Simulation summary

Calculations on HfZr4Zn3 (P4/mmm) with r2SCAN meta-GGA yield a mean atoms-in-molecules (AIM) basin volume for Hf of 22.7 Å^3, a mean atoms-in-molecules (AIM) basin volume for Zr of 18.3 Å^3 and a mean atoms-in-molecules (AIM) basin volume for Zn of 20.2 Å^3.